Simulation summary

Formula  Symmetry  Case  Theory  Formation energy [eV/atom]
ScAg3  Pm-3m  without spin polarization  r2SCAN meta-GGA  -0.06
Gd2CSe  R-3m  -  DFT (PBE)  -1.07
NaFe2Pt3  P6/mmm  -  r2SCAN meta-GGA  -0.20
MnAlSi  P4/nmm  -  r2SCAN meta-GGA  -0.28